Pb3CdSSe3 (Cm) was studied in r²SCAN+rVV10 (remark: doubtful: it includes the strain energy of another functional's geometry), where its formation energy equals -0.68 eV/atom.
La3Ga4 (Immm) was studied in SG4, where its density of states within about 0.4 eV of the Fermi level equals 0.883 states/eV per atom.